r²SCAN+rVV10 run on 2H-CrS2(0001) (space group P6_3/mmc) finished: γ_surf = 0.19 J/m²
r²SCAN+rVV10 run on Tl2SiF6 (space group P-3m1) finished: mean atomic volume = 14.8 Å^3/atom
derived from displacements and Berry phases for the dielectric response (r²SCAN+U) run on Na14Cu7Ti5Sn2O28 (space group P-1) finished: ω_min of the polar optical modes = 124 cm-1
r²SCAN+rVV10 run on orthorhombic SnSe (space group Pnma) finished: enthalpy of formation = -0.48 eV per atom [measured: formation enthalpy -21.7 kcal/mol (298 K, hot-zone calorimetry)]
PBEsol, with the gap widened to HSE06's run on Zn2AsN3 (space group Cmc2_1), carriers: electrons finished: electronic dielectric constant with a scissor shift to the HSE06 band gap = 5.3, total (electronic + ionic) dielectric constant with the gap shifted to that of HSE06 = 10.4
DFT (r2SCAN) run on CaMgSi(001) (space group Pnma) finished: γ_surf = 0.93 J/m²
hybrid DFT (HSE06) run on LiAl3O4(OH)2 (space group R3m) finished: calculated electronic band gap = 7.85 eV
DFT (r2SCAN) run on MgNbCoB6 (space group Pmma), spin-orbit: if heavy finished: r2SCAN logarithmically averaged phonon energy ħω_log, with the spin-orbit coupling correction if any = 47.9 meV, clean-limit London penetration depth (r2SCAN, with any spin-orbit correction) = 74 nm, r2SCAN superconducting coherence length in the clean limit, including any spin-orbit correction = 1009 nm, product λ⟨ω²⟩ of EPC constant and mean square phonon frequency in r2SCAN, with any SOC correction = 1321 meV²
r²SCAN+rVV10 run on Ta4As3 (space group C2/m) finished: net spin moment = 0.00 μ_B/atom
full matrix elements in PBEsol, on HSE06's bands run on CuBe2GaS4 (space group I-4), carriers: electrons finished: μe from full e–ph matrix elements = 130 cm²/(V s)
r²SCAN+rVV10 run on BaSr3Er2Nb2O12 (space group Cm) finished: theoretical density = 6.56 g/cm^3, energy above the convex hull of competing phases = 13 meV/atom
DFT (r2SCAN) run on PbHfF6 (space group Cmme) finished: net spin moment = 0.00 μ_B/atom